First-principles data

Task: estimate the non-spin-polarized r²SCAN+rVV10//rev-vdW-DF2 result for the reaction CH3CH(CH3)CH3* → CH3CH(CH2)CH3* + H* on θ-CuAl2(101) (remark: the same calculation in rev-vdW-DF2 missed its lab check; these minima needn't be the lowest).
Answer: forward barrier from the local minimum just before the transition state 1.392 eV and reverse barrier from the local minimum just after the transition state 1.124 eV